clean NiSi(010) (Pnma setting, b the shortest axis), Cl atom (in Cl3OW; bonded to W, and to Ni of the surface; one of 2 alike) of reacted WOCl4 (split into Cl3OW (on Ni and Si) and Cl (on Si)), surface coverage 0.89 nm⁻² | r²SCAN on r²SCAN+rVV10 geometries (remark: the thin slab distorts; the surface is metastable, as it has a lower form; other products may be lower) | atoms-in-molecules (AIM) charge on Cl in the ground state -0.55 e | Bader charge on Cl in the core-hole state, including the charge of the hole -0.02 e | Bader electrons gained by the adsorbate upon core-hole creation (overestimates the charge transfer) 0.67 | spread of the Cl 2p3/2 initial-state shifts across like atoms (highest minus lowest) 0.10 eV
Mo(110) (clean surface), Cl atom (bonded to Si, and to Mo of the surface; one of 4 alike) of intact adsorbed Si2Cl6, surface coverage 0.89 nm⁻² | r²SCAN on r²SCAN+rVV10 geometries (remark: at best metastable, as a reacted form is lower) | atoms-in-molecules (AIM) charge on Cl in the ground state -0.78 e | Bader charge on Cl in the core-hole state, including the charge of the hole -0.20 e | Bader electrons gained by the adsorbate upon core-hole creation (overestimates the charge transfer) 0.72 | spread of the Cl 2p3/2 initial-state shifts across like atoms (highest minus lowest) 0.16 eV
gaseous dichlorodioxotungsten (WO2Cl2), Cl atom (bonded to W; one of 2 alike), free molecule | r²SCAN on r²SCAN+rVV10 geometries | atoms-in-molecules (AIM) charge on Cl in the ground state -0.48 e | Bader charge on Cl in the core-hole state, including the charge of the hole 0.17 e
Co(0001) (clean surface), Cl atom (in Cl3MoO; bonded to Mo, and to 2 Co of the surface) of the adsorbed product of the step MoOCl4 → MoOCl3* + Cl*, surface coverage 1.19 nm⁻² | r²SCAN on r²SCAN+rVV10 geometries (remark: the product may have lower forms) | atoms-in-molecules (AIM) charge on Cl in the ground state -0.58 e | Bader charge on Cl in the core-hole state, including the charge of the hole -0.05 e | Bader electrons gained by the adsorbate upon core-hole creation (overestimates the charge transfer) 0.62